First-principles data

According to r²SCAN, MgRhAs [P4/nmm] has an ε<sub>2</sub>^inter(0.5 eV) of 38, an ε<sub>2</sub>^inter(0.75 eV) of 36, an ε<sub>2</sub>^inter(1 eV) of 30, an ε<sub>2</sub>^inter(1.25 eV) of 23, an ε<sub>2</sub>^inter(1.5 eV) of 11 and an ε<sub>2</sub>^inter(2 eV) of 6.2. At the r2SCAN+rVV10 level, monoclinic BaHfZnAs<sub>3</sub> [P2<sub>1</sub>/m] shows an ε<sub>2</sub>^inter(0.5 eV) of 27, an ε<sub>2</sub>^inter(0.75 eV) of 18, an ε<sub>2</sub>^inter(1 eV) of 14, an ε<sub>2</sub>^inter(1.25 eV) of 8.1, an ε<sub>2</sub>^inter(1.5 eV) of 7.8 and an ε<sub>2</sub>^inter(2 eV) of 9.6.